Computed values

PbAl2TiO6 (P4/mmm) (on the lattice of PbAl2HfO6) was studied in DFT-PBEsol (remark: doubtful), where its electron effective mass equals 1.14 m_e. Within GLLB-SC, AlIn2Ga3N6 (aluminum indium gallium nitride) (Cm) ([100] axis strained uniaxially by +1.5%) is found to have an electron effective mass of 0.15 m_e. Within revPBE, ZnS (zinc sulfide) (P3m1) is found to have an electron effective mass of 0.18 m_e. In the lab, ZnS (phase not stated) shows an electron mass of 0.27 m_e (300 K, zincblende and wurtzite not distinguished). ordered Cd0.25Zn0.75O (Cm) ([100] axis strained uniaxially by +2%) was studied in DFT-PBE (remark: doubtful: the gap is so narrow that the bands may be inverted), where its electron effective mass equals 0.07 m_e. CuH2N (I-4) (at 2 GPa) was studied in optB88-vdW, where its electron effective mass equals 1.55 m_e. Within DFT (LDA), SnWO5 (tin tungsten oxide) (I4mm) is found to have an electron effective mass of 1.00 m_e. Ge3Si3N8 (R3) was studied in GLLB-SC, where its electron effective mass equals 0.34 m_e. MgCdZnO3 (magnesium cadmium zinc oxide) (P3m1) was studied in DFT-PBE, where its electron effective mass equals 0.19 m_e. Within AM05, ordered Si0.25Ge0.75C (P-43m) ([001] axis strained uniaxially by +1%) is found to have an electron effective mass of 0.39 m_e. Within DFT-PBEsol, ordered Sc0.5In0.5N (P4/mmm) is found to have an electron effective mass of 0.11 m_e. Within DFT (LDA), InGaAlSb3 (indium gallium aluminum antimonide) (Imm2) (remark: doubtful: the gap is so narrow that the bands may be inverted) is found to have an electron effective mass of 0.03 m_e. cubic perovskite YAlO3 was studied in DFT-PBE, where its electron effective mass equals 0.46 m_e. Within DFT-PBE, InAl2P3 (indium aluminum phosphide) (Cmc21) (remark: doubtful) is found to have an electron effective mass of 0.34 m_e. LuSi2NbO8 (I-4m2) was studied in DFT-PBEsol, where its electron effective mass equals 2.01 m_e. Within WC, ordered AlTa0.5Nb0.5O4 (Cm) (biaxial ε∥ = -1.5%, (001) plane) is found to have an electron effective mass of 1.35 m_e. Within DFT-PBE, GaBP2 (R3m) is found to have an electron effective mass of 0.32 m_e. Within GLLB-SC, BeHgS2 (beryllium mercury sulfide) (R3m) is found to have an electron effective mass of 0.19 m_e. Within rSCAN, Sb3AsS3 (R3m) is found to have an electron effective mass of 1.62 m_e. Within DFT-PBE, GaIn2BN4 (Pm) is found to have an electron effective mass of 0.12 m_e. Within BLYP, cubic perovskite PbSnO3 (Pm-3m) (at a pressure of 9 GPa) is found to have an electron effective mass of 0.24 m_e. CdZrO3 (cadmium zirconium oxide) (R3c) (biaxial ε∥ = +0.5%, (10-10) plane) was studied in AM05, where its electron effective mass equals 0.41 m_e. Within DFT-r2SCAN, SrMgSe2 (strontium magnesium selenide) (P4/mmm) (remark: doubtful) is found to have an electron effective mass of 0.16 m_e. Within DFT-PBEsol, alpha-LaB3O6 (biaxial ε∥ = +2.4%, (001) plane) (remark: doubtful) is found to have an electron effective mass of 8.07 m_e. Within DFT-PBE, GeSi4C5 (I-4) (-3% uniaxial strain along [110], other dimensions held) is found to have an electron effective mass of 0.31 m_e.